Computed values

DFT (r2SCAN) run on Sb4CuNiC2S4 (Cm) (remark: doubtful: it includes the strain energy of another functional's geometry) finished: energy of mixing from Sb2CuCS2 and Sb2NiCS2 in the P3m1 structure = -2.906 meV/atom